First-principles data

Substitutional tantalum on the hafnium site neighboring the nitrogen interstitial in monoclinic hafnia [#14] (charge +1, spin 1/2, about C1 symmetry, nucleus: O with 4 Hf at 2.13 to 2.29 Å, 2.79 Å from the atom with the most spin) was studied in DD-PBE0 on HSE06 geometries (remark: this charge is never the stable one), where its ¹⁷O isotropic hyperfine coupling constant equals -5.25 MHz, its anisotropic ¹⁷O hyperfine coupling constant b (A∥ = a + 2b) equals -2.12 MHz, its nuclear quadrupole coupling constant of ¹⁷O equals -0.81 MHz and its net spin within the atom's Voronoi cell equals 0.012 electrons. Substitutional calcium on the aluminum site neighboring substitutional hafnium on the aluminum site in sapphire (aluminum oxide) (charge -1, spin 1/2, about C3 symmetry, nucleus: O with 3 Al at 1.83 to 1.97 Å and 1 Hf at 2.06 Å, 2.06 Å from the atom with the most spin, mean of 3 alike) was studied in DD-PBE0 on HSE06 geometries, where its ¹⁷O isotropic hyperfine coupling constant equals 1.45 MHz, its anisotropic ¹⁷O hyperfine coupling constant b (A∥ = a + 2b) equals -3.00 MHz, its nuclear quadrupole coupling constant of ¹⁷O equals 2.62 MHz and its net spin within the atom's Voronoi cell equals 0.042 electrons.